Calculated properties

Within ωB97X-D3(BJ), gaseous InH3(CO)⁺ (doublet, in loosely held pieces, cation of: carbonyltrihydridoindium) is found to have a Hirshfeld charge of the indium atom of 0.73 e, a least positive hydrogen partial atomic charge (Hirshfeld) of -0.04 e, a most positive stockholder (Hirshfeld) charge of any H atom of 0.14 e, an integrated spin density on the In atom (Hirshfeld partitioning) of 0.17, a minimum Hirshfeld spin population on any H atom of 0.02 and a maximum Hirshfeld spin population ρs(H) of 0.80.
Within ωB97X-D3(BJ), gaseous InCl(OiPr)⁻ (singlet, anion of: chloro(isopropoxo)indium) is found to have a Hirshfeld charge of the indium atom of 0.04 e, a Hirshfeld charge of the chlorine atom of -0.50 e and a Hirshfeld (stockholder) charge of the isopropoxy moiety of -0.54 e.
gaseous InO(OH)⁻ (doublet, anion of: hydroxooxoindium) was studied in ωB97X-D3(BJ), where its Hirshfeld charge of the indium atom equals 0.08 e, its Hirshfeld charge on the terminal O atom bonded to the central In equals -0.64 e, its q_Hirshfeld(OH) equals -0.45 e, its integrated spin density on the In atom (Hirshfeld partitioning) equals 0.41, its Hirshfeld spin population of the monatomic O ligand on the central In equals 0.54 and its spin population (Hirshfeld) of the hydroxido ligand equals 0.05.
Within ωB97X-D3(BJ), gaseous InF(OH) (name: fluoro(hydroxo)indium) is found to have a Hirshfeld charge of the indium atom of 0.63 e, a Hirshfeld charge of the fluorine atom of -0.37 e, a q_Hirshfeld(OH) of -0.26 e, an integrated spin density on the In atom (Hirshfeld partitioning) of 0.70, an integrated spin density on the F atom (Hirshfeld partitioning) of 0.10 and a spin population (Hirshfeld) of the hydroxido ligand of 0.20.
gaseous InH2Br⁻ (doublet, anion of: bromodihydridoindium) was studied in ωB97X-D3(BJ), where its Hirshfeld charge of the indium atom equals -0.08 e, its Hirshfeld charge q(H) per atom equals -0.22 e, its Hirshfeld charge of the bromine atom equals -0.49 e, its integrated spin density on the In atom (Hirshfeld partitioning) equals 0.77, its Hirshfeld atomic spin population of each H equals 0.08 and its integrated spin density on the Br atom (Hirshfeld partitioning) equals 0.07.
Within ωB97X-D3(BJ), gaseous InH3(NH3)⁺ (doublet, in loosely held pieces, cation of: amminetrihydridoindium) is found to have a Hirshfeld charge of the indium atom of 0.47 e and an integrated spin density on the In atom (Hirshfeld partitioning) of 0.73.
Within ωB97X-D3(BJ), gaseous InMe2(Me-amd)⁻ (doublet, rearranged, anion of: (N,N'-dimethylacetamidinato)dimethylindium) (remark: the ion is at best metastable) is found to have a Hirshfeld charge of the indium atom of 0.23 e and an integrated spin density on the In atom (Hirshfeld partitioning) of 0.70.
gaseous InMe2(NSi2H6)⁻ (doublet, anion of: (disilylamido)dimethylindium) was studied in ωB97X-D3(BJ), where its Hirshfeld charge of the indium atom equals 0.23 e, its net Hirshfeld charge of each methyl (CH3) ligand equals -0.31 e, its Hirshfeld charge on the disilylamido ligand equals -0.61 e, its integrated spin density on the In atom (Hirshfeld partitioning) equals 0.70, its Hirshfeld spin population on each methyl ligand equals 0.11 and its Hirshfeld spin population on the disilylamido ligand equals 0.08.
gaseous InMe2(NC4H8)⁺ (doublet, cation of: dimethyl(pyrrolidino)indium) was studied in ωB97X-D3(BJ), where its Hirshfeld charge of the indium atom equals 0.74 e, its net Hirshfeld charge of each methyl (CH3) ligand equals -0.07 e, its Hirshfeld charge on the pyrrolidino ligand equals 0.39 e, its integrated spin density on the In atom (Hirshfeld partitioning) equals 0.03, its Hirshfeld spin population on each methyl ligand equals 0 and its Hirshfeld spin population on the pyrrolidino ligand equals 0.98.
Within ωB97X-D3(BJ), gaseous InMe(hfac)⁺ (singlet, cation of: (hexafluoroacetylacetonato)(methyl)indium) is found to have a Hirshfeld charge of the indium atom of 0.93 e, a sum of Hirshfeld atomic charges over the CH3 ligand of 0.08 e and a Hirshfeld charge on the hexafluoroacetylacetonato ligand of -0.01 e.
Within ωB97X-D3(BJ), gaseous InH2(AsH3)⁺ (singlet, cation of: (arsine)dihydridoindium) is found to have a Hirshfeld charge of the indium atom of 0.69 e, a Hirshfeld charge per terminal H on the central In atom of -0.07 e and a Hirshfeld charge on the arsine ligand of 0.44 e.
gaseous InMe2(NMe2) (name: (dimethylamido)dimethylindium) was studied in ωB97X-D3(BJ), where its Hirshfeld charge of the indium atom equals 0.60 e, its net Hirshfeld charge of each methyl (CH3) ligand equals -0.17 e and its q_Hirshfeld(NMe2) equals -0.25 e.